Simulation summary

Ba3Sc2HfO9 [P-3m1], +1% biaxial strain in the (0001) plane by PBEsol => density of states within about 0.4 eV of the Fermi level 0.801 states/eV per atom, energy relative to the unstrained cell 1.868 meV/atom, mean in-plane stress, positive in tension 2.265 GPa
In4Ga2N3As3 [P3m1], +1.5% biaxial strain in the (0001) plane by r2SCAN => density of states within about 0.4 eV of the Fermi level 0.113 states/eV per atom, energy relative to the unstrained cell 4.069 meV/atom, mean in-plane stress, positive in tension 2.147 GPa
Ta₃ReS₆Se₂ [Imm2], (010)-plane biaxial strain: +1.5% by r2SCAN+D3(BJ) => density of states within about 0.4 eV of the Fermi level 0.357 states/eV per atom, energy relative to the unstrained cell 6.948 meV/atom, mean in-plane stress, positive in tension 3.734 GPa
Zr₂VCo₂Cu [P-1] by r2SCAN+rVV10 => density of states within about 0.4 eV of the Fermi level 0.994 states/eV per atom, energy relative to the C2/m order 0.028 meV/atom